Task: estimate the PBEsol result for InAlPSb (space group Pmm2) (-2% uniaxial strain along [001]) (remark: without LO-TO splitting).
Answer: maximum zone-center phonon frequency (no LO-TO splitting) 368 1/cm